r²SCAN-D4//ωB97X-D3(BJ) predicts that the electron-attachment-induced cleavage of vapor-phase ReCl3 into neutral ReCl2 and the atomic chlorine anion (remark: not checked against measurements) has a thermochemical threshold energy at 0 K of -0.08 eV.

B2GP-PLYP-D3(BJ)//ωB97X-D3(BJ) gives the gas-phase DEA reaction GaF3 + e⁻ → GaF2⁻ + F (remark: not checked against measurements) a thermochemical threshold energy at 0 K of 2.30 eV.

r²SCAN-D4//ωB97X-D3(BJ) gives the gas-phase dipolar dissociation e⁻ + Ir(OAc) → Ir⁺ + OAc⁻ + e⁻ (remark: not checked against measurements; a ground state's spin is unsure) a thermochemical threshold energy at 0 K of 8.96 eV.

r²SCAN-D4//ωB97X-D3(BJ) predicts that the gas-phase dissociative ionization e⁻ + Zr(OMe)3(SMe) → Zr(OMe)3⁺ + SMe + 2 e⁻ (remark: not checked against measurements) has a thermochemical threshold energy at 0 K of 9.41 eV.

CCSD(T)//ωB97X-D3(BJ) predicts that the gas-phase ion-pair formation e⁻ + SiN → Si⁻ + N⁺ + e⁻ (parent molecule: silicon mononitride) (remark: not checked against measurements) has a thermochemical threshold energy at 0 K of 17.41 eV.

B2GP-PLYP-D3(BJ)//ωB97X-D3(BJ) predicts that the electron-induced fragmentation of a free B(OH2) molecule into a singly charged boron cation, neutral H2O and 2 outgoing electrons (remark: not checked against measurements; the neutral has a lower form) has a thermochemical threshold energy at 0 K of 8.63 eV.

B2GP-PLYP-D3(BJ)//ωB97X-D3(BJ) predicts that the gas-phase dissociative ionization e⁻ + SiEt(NMe2) → SiEt⁺ + NMe2 + 2 e⁻ (remark: not checked against measurements) has a thermochemical threshold energy at 0 K of 10.77 eV.

CCSD(T)//ωB97X-D3(BJ) predicts that the gas-phase DEA reaction HfH2Cl + e⁻ → HfH2⁻ + Cl (remark: not checked against measurements) has a thermochemical threshold energy at 0 K of 4.71 eV.

PBE0-D3(BJ)//ωB97X-D3(BJ) gives the gas-phase reaction e + RhF5 → RhF4 + F⁺ + 2e (remark: not checked against measurements) a thermochemical threshold energy at 0 K of 18.88 eV.

PBE0-D3(BJ)//ωB97X-D3(BJ) gives electron-impact cracking of IrOCl4 gas to IrOCl3⁺ + Cl + 2e⁻ (remark: not checked against measurements) a thermochemical threshold energy at 0 K of 11.35 eV.

CCSD(T)//ωB97X-D3(BJ) predicts that the gas-phase dissociative ionization e⁻ + SiH3(nBu) → SiH3 + nBu⁺ (rearranged) + 2 e⁻ (remark: not checked against measurements) has a thermochemical threshold energy at 0 K of 10.74 eV.

r²SCAN-D4//ωB97X-D3(BJ) gives the gas-phase dissociative ionization e⁻ + InCl3(py) → InCl3⁺ + pyridine + 2 e⁻ (py: pyridine) (remark: not checked against measurements) a thermochemical threshold energy at 0 K of 12.20 eV.